DFT results

Mg2Ni3P(10-10) (P63/mmc, No. 194), 4.2 Å thick film | BEEF-vdW (remark: doubtful: it includes the strain energy of another functional's geometry) | surface energy σ: 1.54 J m⁻²
LiIrSn4 (Fmmm, No. 69), substitutional silver impurity at the lithium site (Ag_Li), on 1 of 4 sublattice sites | HSE | average DOS within approximately ±0.4 eV of the Fermi level: 0.189 states/eV per atom
Ti4WRh3 (P4/mmm, No. 123) | r²SCAN | average DOS within approximately ±0.4 eV of the Fermi level: 0.868 states/eV per atom
Ga2Al3N5(100) (C2/m, No. 12), 9.8 Å thick film | r²SCAN+D3(BJ)-ATM | ionization potential: 4.80 eV
MgLaRhGe2 (I-4m2), (100) surface, 12.5 Å film | r²SCAN+SOC (remark: doubtful: it includes the strain energy of another functional's geometry) | surface energy σ: 1.36 J m⁻²
BaNiF6(11-20) (R-3m, No. 166), 7.3 Å thick film | HSE | surface energy σ: 0.21 J m⁻²
SrPt4As6 (C2/c, No. 15), substitutional tellurium impurity at the arsenic site (Te_As) (site 1 of 3), on 1 of 24 sublattice sites | HSE | theoretical widest DOS gap near the Fermi level EF: 0.377 eV | theoretical energy gap between occupied and unoccupied states: 0.000 eV
Y3Ag8(100) (C2/m, No. 12), 9.1 Å thick film | r²SCAN | surface energy σ: 1.11 J m⁻²
Ca2Y4Ag3 (Amm2, No. 38) | r²SCAN+rVV10 (remark: doubtful: it includes the strain energy of another functional's geometry) | formation energy referenced to the P-62m phases of Ca2Ag and Y2Ag: 60.87 meV/atom
Sr2LaFe3O9 (P-3m1, No. 164), neutral vacant iron site (Va_Fe) (site 2 of 2), 45-atom host supercell | PBEsol+DMFT | maximum PM-phase persistent d-shell moment: 3.776 Bohr magnetons | max. d-shell μ_inst: 3.932 Bohr magnetons
MgCd3Zn2S6(10-10) (P31m, No. 157), 12.0 Å thick film | HSE | surface energy σ: 0.34 J m⁻²
Ga5Ge(100) (Cmmm, No. 65), 11.7 Å thick film | vdW-DF3-opt2 (remark: doubtful: it includes the strain energy of another functional's geometry) | surface energy σ: 0.52 J m⁻²